DFT results

RuTi (Pm-3m), migration of the C interstitial, highest-energy TS for 3D migration, C coordination: 2 Ti + 2 Ru by r2SCAN → lower vibrational energy ħω of C perpendicular to the migration path (host atoms fixed) 75 meV, higher C vibrational frequency ħω normal to the jump path in a rigid host lattice 93 meV
Os (P6_3/mmc), migration of the C interstitial, highest-lying saddle-point configuration for carbon migration in the [001] direction, 3-fold coordinated by osmium by r2SCAN → lower vibrational energy ħω of C perpendicular to the migration path (host atoms fixed) 119 meV, higher C vibrational frequency ħω normal to the jump path in a rigid host lattice 119 meV